Calculations on SnSi3O8 (space group #5) with HSE06 yield a calculated smallest direct gap of 5.270 eV. With HSEsol, we obtain for a sheet of HfZrSe4 (-2.4% uniaxial strain in its plane, at right angles to a shortest lattice vector) a calculated smallest direct gap of 0.829 eV. With GW (G₀W₀@PBEsol), we obtain for Y2O3 (yttrium oxide) (space group #167) (+1.5% isotropic strain within the (0001) plane) a calculated smallest direct gap of 5.715 eV. In the lab, unstrained Y2O3 (Ia-3) shows a band gap of 5.6 eV (approximate value). With GW (G₀W₀@PBE), we obtain for In2AlP3 (space group #156) a calculated smallest direct gap of 1.690 eV.